* MnTaF7 (Imma): r2SCAN+U total magnetic moment per atom 0.00 μB per atom